Computed values

* hydroxylated (101) face of α-cristobalite SiO$_2$ with 4.9 OH nm⁻² present as single silanols, band of the bend of OH bonded to Si (mixed with the Si-O stretch of OH bonded to Si; bend of OH bonded to B; the highest in wavenumber of 3 such; 2 modes per cell) at the reacting site before the step B-O-H* + HfCl4 → B-O-HfCl3* + HCl (earlier: BCl3 binds at O-H and loses Cl as HCl, then H2O replaces the grafted group's Cl with OH, releasing HCl (twice)), 1.6 nm² cell: PBEsol (remark: such values missed their lab check in r2SCAN+rVV10) intensity-weighted ⟨ν̃_harm⟩ 986 cm⁻¹